Computed values

Crystal; Symmetry; System; Functional; Remark; Largest eigenvalue of the HSE06 hole effective mass tensor [m0]
monoclinic ZrNbWO₆(AsO₄); #3; carriers: holes; hybrid DFT (HSE06); or more; 50
ZrNbMoO6(AsO4); P42; carriers: holes; hybrid DFT (HSE06); or more; 50
tetragonal MnAlSi; #107; -; hybrid DFT (HSE06); or more; 50
trigonal Be₂(NH₃)B₄N₄F₄; #143; -; hybrid DFT (HSE06); or more; 50
K5Na2Mg7H8F13; P-4m2; carriers: holes; hybrid DFT (HSE06); or more; 50
hexagonal Mg₂ZnBN₃; #194; -; hybrid DFT (HSE06); or more; 50